Formula; Space group; Method; Density of electronic states g(E) within roughly 0.4 eV on either side of the Fermi level [states/eV per atom]
Ti6Ga2P; P-62m, No. 189; r²SCAN+SOC; 0.859